First-principles data

orthorhombic Co2 Ge1 Hf1 (space group Cmcm); r2SCAN; theoretical band gap: 0.21 eV
monoclinic Ag2 Sn1 Te2 (space group Pm); r2SCAN+rVV10; DOS effective mass m_d* of the conduction band: 0.79 mₑ; N_C (300 K): 1.8e+19 per cm³; energy offset of the second conduction band from the first: 1.29 eV; effective mass (holes): 0.34 mₑ; valence-band density-of-states effective mass: 1.4 mₑ; valence band effective density of states N_v at 300 K: 4.1e+19 per cm³
triclinic C₈H₈BrN₃O₂S (space group P1̄); r2SCAN + SOC; spin-splitting energy ΔE (VB): 0.00 meV; α (VB spin splitting): 0.00 eV Å; spin splitting of the conduction band: 0.00 meV; CB spin-splitting coefficient α: 0.00 eV Å
Rb3PbMg2Cl9 (space group P-3m1); r2SCAN+rVV10; convex hull distance ΔE_hull: 37 meV/atom; cohesion energy: 3.51 eV per atom; density: 3.31 g/cc; DFT+SOC formation energy: -2.088 eV per atom
La3Fe2Ru4 (space group P-1); r2SCAN; 5d-projected electron count per La site in the occupied bands: 2.4; occupied La 5d band centre relative to E_F: -2.30 eV; 4f-projected electron count per La site in the occupied bands: 0.2; occupied La 4f band centre relative to E_F: -1.49 eV; 3d-projected electron count per Fe site in the occupied bands: 6.5; occupied Fe 3d band centre relative to E_F: -2.96 eV
orthorhombic Ga1 Ge1 Pt2 (space group Pmmn); r2SCAN; ε_2 at 3 eV excluding the intraband (Drude) term: 9.5; ε_2 at 5 eV excluding the intraband (Drude) term: 8.5
monoclinic Mg2 N4 Nb1 Ti1 (space group P2/m); r2SCAN; reflectance at a wavelength of 450 nm: 37 %; reflectance at a wavelength of 550 nm: 28 %; reflectance at a wavelength of 633 nm: 22 %; reflectance at a wavelength of 650 nm: 20 %
triclinic VO(SO₄)·6H₂O (space group P1̄); HSE06; magnitude of the largest V magnetic moment within atomic spheres: 0.72 μ_B; magnitude of the largest O magnetic moment within atomic spheres: 0.12 μ_B
tetragonal silver mercury iodide (Ag₂HgI₄) (space group P4̄2m); r2SCAN+rVV10; valence-band hole effective mass within the ab plane: 1.1 mₑ; m*_h,∥c: 1.2 mₑ
GdBi2O4I (space group P4/mmm); r2SCAN shifted to the HSE06 gap; static refractive index n(0): 2.43; ε_inf: 5.90; refractive index at a wavelength of 589 nm: 2.58; static electronic birefringence: 0.106; refractive-index anisotropy at 589 nm: 0.139; threshold energy for direct absorption of 1 per micrometer: 2.63 eV
tetragonal Co1 Ga2 Ir2 Mn2 V1 (space group P4̄m2); r2SCAN; real dielectric function ε_1(633 nm): 9.9; dielectric loss factor ε″ at 633 nm wavelength: 19
orthorhombic Ag1 Co1 F4 (space group Cmmm); r2SCAN+U shifted to the HSE06 gap; static refractive index n(0): 1.93; ε_inf: 3.73; refractive index at a wavelength of 589 nm: 2.45; static electronic birefringence: 0.644; refractive-index anisotropy at 589 nm: 1.558; threshold energy for direct absorption of 1 per micrometer: 2.25 eV